Calculated properties

## Hf2TiZn3 (space group P4/mmm)
r2SCAN meta-GGA results
second-order elastic constant C11: 158 GPa
second-order elastic constant C12: 107 GPa
second-order elastic constant C13: 108 GPa
second-order elastic constant C33: 160 GPa
second-order elastic constant C44: 92.9 GPa
second-order elastic constant C66: 94.3 GPa

## BaCoAm2S5 (space group I4/mcm)
r2SCAN meta-GGA results
mean Bader charge on barium atoms: 1.52 e
mean Bader charge on cobalt atoms: 0.87 e
mean Bader charge on americium atoms: 1.71 e
mean Bader charge on sulfur atoms: -1.16 e

## NiP2O6 (space group C2/c)
r²SCAN+U results
logarithmic volume derivative of the magnetic moment: -0.02
bulk modulus under hydrostatic loading: 74.7 GPa

## BaAuScTe3 (space group P2_1/m)
r²SCAN+rVV10 results
computed band gap: 0.31 eV

## Hg4SiS6 (space group Cc)
HSE06 hybrid DFT results
computed band gap: 1.28 eV

## Hf2FeNiIr2Al2 (space group P-4m2)
r2SCAN meta-GGA results
magnetic moment per atom: 0.00 μB/atom

## MgMnSi2O6 (space group Pbca)
HSE06 hybrid DFT results
computed band gap: 4.81 eV

## Mg6IrBi2 (space group Immm)
r²SCAN+rVV10 results
Mg–Ir nearest-neighbor distance: 2.59 Å
Mg–Bi nearest-neighbor distance: 2.99 Å

## Ba5Eu8Zn4O21 (space group I4/m)
HSE06 hybrid DFT results
computed band gap: 3.06 eV

## Ba2CuZnSn2 (space group P-6m2), 119Sn Mössbauer spectrum
r2SCAN meta-GGA results
average isomer shift relative to CaSnO3 or SnO2: 1.88 mm/s

## SrAcOsO6 (space group P-31c)
r2SCAN meta-GGA results
magnetic moment at the Os site: 0.46 μ_B

## Hf2Fe2Ge2C (space group C2/m)
r2SCAN meta-GGA results
g(EF): 0.27 per eV per atom